According to GGA-PBEsol, NaBaTiBiO6 in F-43m (+1% uniaxial strain along [001]) has a calculated band gap of 0.58 eV.